First-principles data

Calculations on ScMoO2 [C2/c] with DFT (HSE06) yield a band gap of the HSE06 run from which G0W0 starts of 0.29 eV.